{"compound": "the reaction Al(CH3)2Br* → Al(CH3)2* + Br* on Al-terminated Al3Ta(110)", "method": "rev-vdW-DF2", "breaking Al-Br bond distance at the TS [angstrom]": 3.43, "rigid-slab imaginary frequency at the first-order saddle point, given as a positive number [cm-1]": 22, "Bader charge on the adsorbate in the transition state (net) [e]": -1.07, "zero-point energy correction to the forward activation energy [eV]": 0.00}